Calculated properties

Formula, Space group, Case, experiment, Functional, Remark, Result
Sc5Ge3, "P63/mcm, hexagonal", "+3% biaxial strain in the (0001) plane, other dimensions held", -, MS0, "doubtful: the average over energy may be far from the value at the Fermi level itself, and can even change the other way", average DOS within approximately ±0.4 eV of the Fermi level 0.620 states/eV per atom
Pt5S3Se6Te, P3m1, -, -, v2-sregTM, -, average DOS within approximately ±0.4 eV of the Fermi level 0.261 states/eV per atom
TiNb2MoS8, "Imm2, orthorhombic", at 1 GPa, -, TM, -, average DOS within approximately ±0.4 eV of the Fermi level 0.637 states/eV per atom
Sc5HfN6, "C2/m, monoclinic", -1.5% uniaxial strain along [100], -, r2SCAN meta-GGA, -, "average DOS within approximately ±0.4 eV of the Fermi level 0.121 states/eV per atom; total energy per atom referenced to zero strain 3.590 meV/atom; σ (uniaxial, tension positive) -6.466 GPa"
Sc3VC2P2, "P-3m1, trigonal", -, -, GGA-PBEsol, -, average DOS within approximately ±0.4 eV of the Fermi level 0.422 states/eV per atom
Zr4NO, I41md, -, -, r2SCAN meta-GGA, "doubtful: the average over energy may be far from the value at the Fermi level itself, and can even change the other way", average DOS within approximately ±0.4 eV of the Fermi level 0.454 states/eV per atom
Ti15Al6Bi2As, "Fmmm, orthorhombic", -, -, r2SCAN meta-GGA, -, average DOS within approximately ±0.4 eV of the Fermi level 0.815 states/eV per atom
IrCoPbO6, "P-31c, trigonal", -, -, AM05, -, average DOS within approximately ±0.4 eV of the Fermi level 0.708 states/eV per atom
HfTiZr2Pt2Si6, "Cm, monoclinic", on the lattice of HfTiZr2Ni2Si6, -, DFT-LDA, -, average DOS within approximately ±0.4 eV of the Fermi level 0.586 states/eV per atom
V5Ag7, "C2/m, monoclinic", on the lattice of V5Pd7, -, GGA-PBEsol, doubtful, average DOS within approximately ±0.4 eV of the Fermi level 0.993 states/eV per atom; spin polarization ratio near the Fermi energy -1.39 %; largest atomic spin magnetic moment 1.008 Bohr magnetons
Pd2NCl, "P-6m2, hexagonal", on the lattice of Cu2NCl, -, r2SCAN meta-GGA, -, average DOS within approximately ±0.4 eV of the Fermi level 0.771 states/eV per atom
Pt8SbP2, "C2/m, monoclinic", -, -, optPBE-vdW, -, average DOS within approximately ±0.4 eV of the Fermi level 0.463 states/eV per atom
CrNi2In, "Pm-3m, cubic", on the lattice of CrNi2Al, -, GGA-PBEsol, -, average DOS within approximately ±0.4 eV of the Fermi level 0.821 states/eV per atom; spin polarization ratio near the Fermi energy 25.73 %; largest atomic spin magnetic moment 2.048 Bohr magnetons
Mg2In3MnS8, "R-3m, rhombohedral", -, -, DFT-LDA, -, average DOS within approximately ±0.4 eV of the Fermi level 0.313 states/eV per atom; spin polarization ratio near the Fermi energy -66.09 %; largest atomic spin magnetic moment 2.130 Bohr magnetons
TaWN2, "P-3m1, trigonal", on the lattice of TaNbN2, -, r2SCAN meta-GGA, -, average DOS within approximately ±0.4 eV of the Fermi level 0.369 states/eV per atom
NiVO4, "P2/c, monoclinic", "-2.25% uniaxial strain along [010], other dimensions held", -, r2SCAN meta-GGA, -, "average DOS within approximately ±0.4 eV of the Fermi level 0.270 states/eV per atom; spin polarization ratio near the Fermi energy 84.00 %; largest atomic spin magnetic moment 0.876 Bohr magnetons; total energy per atom referenced to zero strain 5.190 meV/atom; σ (uniaxial, tension positive) -7.905 GPa"
Zr2TiTaS8, P-3m1, on the lattice of Zr2TiVS8, -, r2SCAN+D3(BJ), -, average DOS within approximately ±0.4 eV of the Fermi level 0.302 states/eV per atom
Ru6CuRhAl16, "C2/m, monoclinic", -, -, BEEF-vdW, -, average DOS within approximately ±0.4 eV of the Fermi level 0.258 states/eV per atom
Pt3Pd2In, "Fddd, orthorhombic", -1% biaxial strain in the (001) plane, -, r2SCAN meta-GGA, -, average DOS within approximately ±0.4 eV of the Fermi level 0.803 states/eV per atom; average in-plane stress (tensile positive) -2.706 GPa
WSn3S4Te4, P-6m2, on the lattice of WMo3S4Te4, -, v2-sregTM, -, average DOS within approximately ±0.4 eV of the Fermi level 0.428 states/eV per atom
In3NAs2, "P3m1, trigonal", at 2 GPa, -, SCAN+rVV10, -, average DOS within approximately ±0.4 eV of the Fermi level 0.106 states/eV per atom
C12H12Br2Cl2AuN2, "P-1, triclinic", "+2.4% uniaxial strain along [100], other dimensions held", -, r2SCAN+rVV10, -, "average DOS within approximately ±0.4 eV of the Fermi level 0.091 states/eV per atom; total energy per atom referenced to zero strain 0.414 meV/atom; σ (uniaxial, tension positive) 0.432 GPa"
TiTaO4, P21/c, -, -, GGA-PBEsol, -, average DOS within approximately ±0.4 eV of the Fermi level 0.510 states/eV per atom; spin polarization ratio near the Fermi energy 51.41 %; largest atomic spin magnetic moment 0.639 Bohr magnetons
W2Mo2CrN5, "P3m1, trigonal", P3m1 order with 4% unlike pairs, -, GGA-PBEsol, -, average DOS within approximately ±0.4 eV of the Fermi level 0.612 states/eV per atom; ΔE relative to the P3m1 ordered structure (9% unlike pairs) 8.304 meV/atom
ordered Zr0.375Ti0.625Si, "Pm, monoclinic", -, -, HSE06 hybrid DFT, -, average DOS within approximately ±0.4 eV of the Fermi level 0.249 states/eV per atom
FeNbF6, "Fm-3m, cubic", no spin, -, vdW-DF2, -, average DOS within approximately ±0.4 eV of the Fermi level 1.409 states/eV per atom
ordered Ta0.5Nb0.5Co2, "P-6m2, hexagonal", -, -, r2SCAN meta-GGA, -, average DOS within approximately ±0.4 eV of the Fermi level 1.179 states/eV per atom; spin polarization ratio near the Fermi energy -16.88 %; largest atomic spin magnetic moment 1.758 Bohr magnetons; relative energy vs. P63mc ordering 0.089 meV/atom
NpSn3, "Pm-3m, cubic", +1.5% biaxial strain in the (001) plane, "unstrained NpSn3 (AuCu3 type, Pm-3m): ordered moment = 0.29 μB (for Np, from Mössbauer effect, not neutrons)", GGA-PBEsol, -, average DOS within approximately ±0.4 eV of the Fermi level 1.679 states/eV per atom; largest atomic spin magnetic moment 3.832 Bohr magnetons; total energy per atom referenced to zero strain 3.692 meV/atom; average in-plane stress (tensile positive) 1.550 GPa
Al3Ga4N4P3, Imm2, -, -, rev-vdW-DF2, doubtful, average DOS within approximately ±0.4 eV of the Fermi level 0.075 states/eV per atom
Sn5Ge10Pb, P3m1, "+2% biaxial strain in the (0001) plane, other dimensions held", -, GGA-PBEsol, -, average DOS within approximately ±0.4 eV of the Fermi level 0.142 states/eV per atom; average in-plane stress (tensile positive) 2.331 GPa
CrPt9Ag2, "P4/mmm, tetragonal", spins ferromagnetic, -, HSE03, -, average DOS within approximately ±0.4 eV of the Fermi level 0.682 states/eV per atom; spin polarization ratio near the Fermi energy 8.30 %; largest atomic spin magnetic moment 3.211 Bohr magnetons
NpSi2, "C2/c, monoclinic", +1.5% biaxial strain in the (001) plane, -, GGA-PBEsol, -, average DOS within approximately ±0.4 eV of the Fermi level 1.870 states/eV per atom; total energy per atom referenced to zero strain 5.338 meV/atom; average in-plane stress (tensile positive) 2.880 GPa